Simulation summary

DFT (r2SCAN) gives interstitial F in MnFe7 (I4/mmm) (remark: with a doubt in its output) an interstitial fluorine binding energy of 0.85 eV.

DFT (r2SCAN) predicts that the F interstitial in orthorhombic Ni$_{3}$B (Pnma, #62) has an interstitial fluorine binding energy of -1.09 eV, a partial atomic volume of a single added F atom of 11.8 Å³ and a change in total magnetic moment of the cell on adding one F atom of 1.14 μ_B.